Simulation summary

wurtzite MgSe (P63mc)
functional: LAK
theoretical direct gap Eg,dir: 3.732 eV
measured: MgSe (zinc blende, F-43m): band gap = 4.05 eV (300 K)

GeTiO3 (R-3), -1% biaxial strain in the (0001) plane
functional: HSEsol
theoretical direct gap Eg,dir: 2.473 eV

NaHZr2O5 (Cm)
functional: GGA-PBEsol
theoretical direct gap Eg,dir: 3.201 eV

LaTaO4 (I-4m2), on the lattice of YTaO4
functional: GW (G₀W₀@PBEsol)
theoretical direct gap Eg,dir: 4.436 eV

tetragonal Al4 As1 P2 Sb1 (P4̄2m)
functional: HSE06@PBE
theoretical direct gap Eg,dir: 1.202 eV

S3 Sb2, isolated sheet, -1.6% uniaxial strain along a shortest lattice vector
functional: GGA-PBE
theoretical direct gap Eg,dir: 1.047 eV

monoclinic Al2 Ga2 Ge1 O8 (C2/m)
functional: HSE06@PBE
theoretical direct gap Eg,dir: 4.920 eV

ilmenite-type SnTiO₃
functional: GGA-PBE
theoretical direct gap Eg,dir: 1.506 eV